formula; functional; energy relative to the starting structure [eV]
Si: the Si(001) surface with 2 N, 1 O and 1 H added, and 1 Si removed, structure 236af5; PBEsol; 0.08